Computed values

| Crystal | Case | Theory | Remark | Areal density of contacts between oxygen in the film and silicon in the electrode [per nm²] | Length of the shortest contact between oxygen in the film and silicon in the electrode [Å] | Average O(film)–Si(electrode) bond length [Å] | Areal density of contacts between zirconium in the film and silicon in the electrode [per nm²] | Length of the shortest contact between zirconium in the film and silicon in the electrode [Å] | Average Zr(film)–Si(electrode) bond length [Å] |
|---|---|---|---|---|---|---|---|---|---|
| Pca2_1 ZrO2(111) ferroelectric capacitor with Si-terminated CoSi2(111) electrodes under short-circuit boundary conditions | 6 cation planes thick, fluorite-type CoSi2 strained to fit the film, abrupt single-domain model, polarization counted from cubic fluorite, at the interface that the polarization points away from | r2SCAN+rVV10 | not checked against measurements | 6.6 | 1.69 | 1.74 | 19.7 | 3.09 | 3.28 |